Computed values

When the (010) surface of Sr3In4Al2 [C2/m] (7.3 Å film) is calculated with HSE06, the calculated bandgap is 0.00 eV.
When Co3PdNi3 [I4mm] is calculated with PBEsol, the frequency of the lowest Γ-point optical mode (negative values denote imaginary frequencies) is 92.04 cm⁻¹.
We ran PBEsol on a (0001)-oriented slab of Au2Ag3 (about 12 Å thick ({111} on the underlying cubic axes), with Cu for the outermost Ag) (remark: doubtful) and found that its work function Φ is 4.62 eV.
We ran r2SCAN on the (10-10) surface of Hf6AuAs2 [P-62m] (6.4 Å film) and found that its electronic DOS in a window of about ±0.2 eV centered on the Fermi energy is 0.939 states/eV per atom.
We ran PBEsol on the (101) surface of SrMg4 [I4/m] (12.8 Å film) and found that its work function Φ is 3.48 eV.
When Cr substituting for Mn (next to 4 Br and 2 S) in MnSbS2Br [C2/m] (25% Cr) is calculated with HSE06 (remark: doubtful), the calculated widest band gap in the vicinity of the Fermi level is 1.653 eV.
When the (010) surface of MgCd5Te6 [Cm] (6.9 Å film) is calculated with r2SCAN+D3(BJ)-ATM, the surface energy σ is 0.38 J/m^2.
We ran SCAN+rVV10 on Fe9Co2Pt [P4/mmm] and found that its electronic DOS in a window of about ±0.4 eV centered on the Fermi energy is 0.475 states/eV per atom, its near-E_F spin polarization is -42.03 % and its largest atomic spin magnetic moment is 2.938 μB.